Simulation summary

Within r2SCAN+U, Ni$_{2}$MgO$_{4}$ in Imma, #74 (species: CO2 H2O) is found to have a negative of the reaction energy for CO$_{2}$ uptake of 1.12 eV per molecule, a gravimetric CO$_{2}$ uptake in the first step of 21.4 %, a negative of the reaction energy for H$_{2}$O uptake of 0.81 eV per molecule and a gravimetric H$_{2}$O uptake in the first step of 8.8 %.